Computed values

formula  case  method  remark  Bader charge of Hf (ground state) [e]  Bader charge of Hf (with the core hole, counting its charge) [e]
fluorinated (-111) face of monoclinic-phase HfO<sub>2</sub> carrying 18.3 fluorine atoms per square nanometer  surface Hf atom (bonded to 3 O and 4 F, and to F of the adsorbate; 2.2 Å below the adsorbate-free surface's top heavy atom) beside intact adsorbed CHF3, coverage = 0.76/nm2  r²SCAN on r²SCAN+rVV10 geometries  the surface is metastable, as it has a lower form  2.71  2.90